* monoclinic SrBiO₃, (100) surface: DFT (r2SCAN) ionization potential (IP) 3.99 eV
* Bi2 In2 Sr1 [#194]: r2SCAN+rVV10, with independent particles imaginary part of the film's refractive index at 193 nm 1.84, film n at 193 nm 0.72, thickness for OD 3 at 193 nm 63 nm